Simulation summary

crystal & system & method & remark & result \\
\hline
fcc copper (110) surface with 3.7 oxygen atoms per square nanometer, deposited at random sites and annealed & arithmetic mean, n = 2 samples, simulation cell 108 Å² in area & LAK + Boltzmann transport & the same calculation in r2SCAN missed its lab check & non-specularity 1 − p of electron scattering (0 if specular) 0.628; one surface's contribution to (ρ − ρ$_0$)d in a thick film, averaged over all current directions 8.28 μΩ cm nm; thickness-normalised excess resistivity Δρ·d for one surface of a thick film, current in the [1-10] direction 7.99 μΩ cm nm; thickness-normalised excess resistivity Δρ·d for one surface of a thick film, current in the [001] direction 8.56 μΩ cm nm \\
body-centred cubic tungsten (100) substrate with a thin melt-quenched TaN coating & 44×10¹⁸ atoms/m² layer, arithmetic mean of 2 samples, lateral supercell area 161 Å² & PBEsol+SOC + Boltzmann transport & the same calculation in r2SCAN missed its lab check; a learned potential made the layer; the bare face reconstructs in this cell & non-specularity 1 − p of electron scattering (0 if specular) 0.672; resistivity size-effect coefficient per surface, Δρ × t, thick-film limit 13.58 μΩ cm nm \\
clean, flat bcc W(110) surface & periodic surface cell of 114 Å² & LAK + Boltzmann transport & the same calculation in r2SCAN missed its lab check & non-specularity 1 − p of electron scattering (0 if specular) 0.028; one surface's contribution to (ρ − ρ$_0$)d in a thick film, averaged over all current directions 0.46 μΩ cm nm; thickness-normalised excess resistivity Δρ·d for one surface of a thick film, current in the [001] direction 0.40 μΩ cm nm; thickness-normalised excess resistivity Δρ·d for one surface of a thick film, current in the [1-10] direction 0.51 μΩ cm nm; diffuse scattering fraction 1 - p before relaxation (0 for specular scattering) 0.030; resistivity size-effect coefficient per surface, Δρ × t, thick-film limit, diffuse limit (p = 0) 16.32 μΩ cm nm \\
(100)-oriented bcc Mo surface annealed after dosing with 8.2 F atoms per nm² at random positions & arithmetic mean, n = 2 samples, simulation cell 159 Å² in area & PBEsol + Boltzmann transport & the same calculation in r2SCAN missed its lab check; the bare face reconstructs in this cell & non-specularity 1 − p of electron scattering (0 if specular) 0.759; resistivity size-effect coefficient per surface, Δρ × t, thick-film limit 9.30 μΩ cm nm \\
flat, adsorbate-free fcc Ir(111) surface & periodic surface cell of 102 Å² & LAK + Boltzmann transport & the same calculation in r2SCAN missed its lab check & non-specularity 1 − p of electron scattering (0 if specular) 0.478; resistivity size-effect coefficient per surface, Δρ × t, thick-film limit 2.83 μΩ cm nm; diffuse scattering fraction 1 - p before relaxation (0 for specular scattering) 0.482; resistivity size-effect coefficient per surface, Δρ × t, thick-film limit, diffuse limit (p = 0) 5.92 μΩ cm nm \\
D022 Al3Ta(112) with a flat, clean surface & p(1×1) cell & PBEsol+SOC + Boltzmann transport & the same calculation in r2SCAN missed its lab check on pure metals & non-specularity 1 − p of electron scattering (0 if specular) 0.629; one surface's contribution to (ρ − ρ$_0$)d in a thick film, averaged over all current directions 87.12 μΩ cm nm; thickness-normalised excess resistivity Δρ·d for one surface of a thick film, current in the [11-1] direction 128.24 μΩ cm nm; thickness-normalised excess resistivity Δρ·d for one surface of a thick film, current in the [1-10] direction 45.97 μΩ cm nm; diffuse scattering fraction 1 - p before relaxation (0 for specular scattering) 0.641; resistivity size-effect coefficient per surface, Δρ × t, thick-film limit, diffuse limit (p = 0) 138.44 μΩ cm nm \\
hcp Ru(0001) with 7.9 × 10¹⁴ H atoms/cm², randomly deposited and annealed & arithmetic mean, n = 2 samples, simulation cell 101 Å² in area & r²SCAN + Boltzmann transport & this method missed its lab check & non-specularity 1 − p of electron scattering (0 if specular) 0.269; resistivity size-effect coefficient per surface, Δρ × t, thick-film limit 1.92 μΩ cm nm \\
D022 Al3Ti(112) with one adsorbed H atom per cell & 110 Å² surface cell & PBEsol + Boltzmann transport & the same calculation in r2SCAN missed its lab check on pure metals & non-specularity 1 − p of electron scattering (0 if specular) 0.809; one surface's contribution to (ρ − ρ$_0$)d in a thick film, averaged over all current directions 20.41 μΩ cm nm; thickness-normalised excess resistivity Δρ·d for one surface of a thick film, current in the [11-1] direction 23.19 μΩ cm nm; thickness-normalised excess resistivity Δρ·d for one surface of a thick film, current in the [1-10] direction 17.65 μΩ cm nm; defect cross-section for diffuse scattering 10.5 Å²; defect-induced increase in the resistivity-thickness product, scaled to a defect density of 1 nm⁻² 2.65 μΩ cm nm \\